DFT results

Calculations on the complex formed by a substitutional lutetium impurity at the hafnium site and a substitutional lanthanum impurity at the hafnium site in monoclinic HfO2 (#14) (charge -1, spin 1/2, about C1 symmetry, nucleus: Hf with 7 O at 2.01 to 2.32 Å, 2.07 Å from the atom with the most spin) with HSE06 (remark: this charge is never the stable one; the isotropic part lacks core polarization) yield an isotropic component of the ¹⁷⁷Hf hyperfine tensor of -25.0 MHz and a dipolar ¹⁷⁷Hf hyperfine coupling constant T (A∥ = a_iso + 2T) of -1.02 MHz.